Computed values

Compound; Space group; Case; Method; Remark; Result
cubic zirconium carbide (ZrC); Fm-3m; in tension along [100], other stresses relaxed; r2SCAN; -; "lateral strain ε_lat parallel to [010] at 1% axial extension -0.2 %; lateral strain ε_lat parallel to [010] at 2.5% axial extension -0.5 %; lateral strain ε_lat parallel to [010] at 5% axial extension -0.9 %; lateral strain ε_lat parallel to [010] at 7.5% axial extension -1.2 %"
the gas-phase ligand exchange WBr5 + SiH2I2 → WBr4I + SiH2BrI; -; -; PW6B95-D3(BJ)//ωB97X-D3(BJ); "not checked against measurements; strong spin-orbit coupling is left out"; ΔH of reaction at 298 K -10.8 kJ mol⁻¹
near-interface O vacancy in HfO2/GaAs(110); -; 4.2 Å into the amorphous HfO2 from interface 1, the upper (110) face of GaAs against HfO2, at a site bonded to 4 Hf; r2SCAN; "one site in one model; one charge is only metastable; the defect moves or rebonds away from this site; not converged with the cell's size; a lower structure may be missing; the same calculation in HSE06 missed its lab check"; trap energy ET − EV for the +2/+1 transition, with respect to the GaAs valence band 2.38 eV
an O vacancy with added 2 F near the interface of HfO2/SiO2 on Si(001) (model 2); -; 0.0 Å into the Si from interface 1, the upper (001) face of Si against SiO2; HSE06; one site in one model; "M_tot (spin) for charge state +1 1 μB; largest local magnetic moment by Hirshfeld analysis, on Si, charge state +1 0.49 μB"
amorphous ternary oxide containing indium and gallium in a mole ratio of 2 to 1; -; "Ga atom (neighbours O at 1.88, 1.94, 1.98 and 2.04 Å; H at 1.67 Å; nearest metal In at 3.17 Å; 1.67 Å from the defect) at an O vacancy holding one H (charge -1; as H on metal; the missing O was bonded to 3 In and 1 Ga; nearest metals In at 1.9 Å, Ga at 2.1 Å, In at 2.1 Å, In at 2.6 Å and In at 3.3 Å)"; r2SCAN; "such values missed their lab check; a learned potential made the glass; the structure isn't a minimum in HSE06; it may ionize in a larger cell; metals trap two of the electrons, and in HSE06 such forms are almost never as stable as charge +1; the sign means little, as η is near 1"; "⁷¹Ga quadrupole coupling C_Q (eQV_zz/h) 22.2 MHz; η (EFG) 0.89"
hydroxylated α-Al2O3(0001) termination with 15.3 μ-OH/nm²; -; "C atom (in a molecule with no bond to the surface; bonded to 3 H and O) of intact adsorbed Hf(MeCp)2Me(OMe), coverage 0.73 per nm²"; r2SCAN ΔSCF on r2SCAN+rVV10 geometries; not checked against measurements; "core-level C 1s binding-energy shift (relative to C bonded to 3 H and O in gaseous Hf(MeCp)2Me(OMe)) -1.13 eV; initial-state part of the C 1s shift (relative to C bonded to 3 H and O in gaseous Hf(MeCp)2Me(OMe)) -0.24 eV; final-state (screening) part of the C 1s shift (relative to C bonded to 3 H and O in gaseous Hf(MeCp)2Me(OMe)) -0.89 eV"
F diffusion along the Σ = 9 (114)[1-10] symmetric tilt boundary in body-centered cubic Mo; -; -; PBEsol; the same calculation in r2SCAN missed its lab check; segregation energy relative to the most stable site in bulk Mo (negative = favourable) -2.67 eV
a free-standing (001) film of 6 cation layers cut from antipolar orthorhombic (Pbca) ZrO2; -; indexed on a 10.1 × 5.3 × 5.1 Å cell, at -3% biaxial strain, bare; LDA on r2SCAN+rVV10 geometries; "not checked against measurements; it may have no barrier to the lower form; only metastable"; "surface energy γ (mean of both faces, relative to the equally strained crystal) 1.95 J/m2; ΔE vs. unstrained bulk m-phase (P21/c) 569.2 meV per cation; magnitude of the vacuum-level step across the film 0.00 eV"
amorphous In-Ga-Zn-O (In:Ga:Zn = 3:1:2); -; "In atom (bonded to 6 O; 3.91 Å from the defect) at two interstitial H from a split H2 (charge 0; as one H on metal and a hydroxyl; the metals nearest to either H are Zn at 1.6 Å, Zn at 1.9 Å, Ga at 2.3 Å, Zn at 2.5 Å and In at 2.7 Å)"; r2SCAN; "such values missed their lab check, which had only other elements; a learned potential made the glass; includes a lasting rearrangement of the glass"; "QCC C_Q for In-115 177 MHz; η (EFG) 0.71"
amorphous ternary oxide containing indium and zinc in a mole ratio of 1 to 2; -; "O atom (neighbours Zn at 1.92 Å (which has 4 O), Zn at 1.97 Å (4 O), Zn at 1.99 Å (4 O), In at 2.22 Å (6 O); 3.55 Å from the defect) at an O vacancy (charge 0; the missing O was bonded to 4 Zn; nearest metals Zn at 1.6 Å, Zn at 1.7 Å, Zn at 1.8 Å, Zn at 2.4 Å and Zn at 3.4 Å)"; r2SCAN with a full core hole; "such values missed their lab check; a learned potential made the glass"; "shift in the O K-edge absorption threshold with respect to the same atom without the defect 0.01 eV; O K-edge XAS centroid shift vs. the same atom in the defect-free structure 0.07 eV"
[Au(C3H4N2)2(H2O)2]3+ in water; -; "square planar, singlet, ligand bound by 2 ring N, protonated at ring N ×2; ligand, in any protonation state: pyrazole"; B3LYP-D4/C-PCM with no outer waters; -; "gold–ring nitrogen bond length 1.981 angstrom; Au–O(H2O) bond length 2.047 angstrom"
clean NiAl(110) surface; -; ordered monolayer of the alkyne C20H38 (R-C≡CH → RCC* + ½ H2, R = octadecyl), 3.46 molecules per nm², 2 per cell; rev-vdW-DF2; this kind of calculation missed its lab check; height of the monolayer's topmost atom above that of the uncoated surface, excluding hydrogen atoms 15.6 angstrom
the reaction Al(C2H5)3Br* → Al(C2H5)2Br* + C2H5* on Al-terminated D023-ZrAl3(110); -; -; optB88-vdW//rev-vdW-DF2; the same calculation in rev-vdW-DF2 missed its lab check; activation barrier relative to the adsorbed reactant 0.31 eV
rhombohedral ordered PbZr0.5Ti0.5O3; R3m; Ni incorporated on the Ti sublattice (NiTi); HSE06; "less sure for a partly filled d or f shell; the host's gap is unsure; this method missed its lab check"; "transition level ε(2+/1-) measured from the VBM 0.42 eV; transition level ε(2+/1-) measured down from the CBM 3.50 eV; transition level ε(1-/2-) measured from the VBM 0.48 eV; transition level ε(1-/2-) measured down from the CBM 3.44 eV"
interstitial O at the coincidence interface of IrAl(110) with O-terminated α-quartz SiO2(0001); -; one solute atom per 1.27 nm², matched at 10:6 surface cells, rotated by 0°, SiO2 strained by 1.4% and -0.6%; r2SCAN; "this method missed its lab check; an idealized interface, with no sites tried inside the SiO2; the partner has distorted; may depend strongly on the coverage; the host has moments that may be an artifact; the conductor would break within itself first; the fracture surfaces are metastable; the bare oxygen-rich face may have a lower form"; "Rice-Wang strengthening energy per solute atom (positive = strengthening, negative = embrittling), solute remaining on the IrAl surface -1.84 eV; areal change in work of separation caused by the solute (negative if embrittling), solute on the IrAl fracture surface -0.23 J/m2"
gas-phase ligand-exchange reaction MoOF4 + BCl3 → MoOClF3 + BCl2F; -; -; PBE0-D3(BJ)//ωB97X-D3(BJ); not checked against measurements; enthalpy of the singlet transition state for step 2 of 2 relative to the separated reactants at 298 K 13.2 kJ mol⁻¹